DFT results

an SnS-type monolayer of SnSe, at +2% strain along the armchair axis with the other axis held, relaxed from a polar start / r²SCAN+rVV10 (remark: not checked against measurements) / unit-cell length along the armchair direction 4.571 Å / lattice parameter (zigzag) 4.176 Å / vertical centre-to-centre distance between the highest and lowest atoms 2.91 Å / cation off-centering along the armchair direction 0.419 Å / in-plane polarization P_2D 333 pC/m / effective charge per metal atom averaged over the polar displacement 4.7 e